DFT results

Calculations on Be₄MgSe₅ [I4̄] (element: Mg) with r²SCAN+rVV10, harmonic yield a root-mean-square displacement of Mg along one axis at 298 K by r2SCAN of 0.102 Å. With r²SCAN+rVV10, harmonic, we obtain for Zn₃MgSe₄ [I4̄2m] (element: Mg) a root-mean-square displacement of Mg along one axis at 298 K by r2SCAN of 0.116 Å.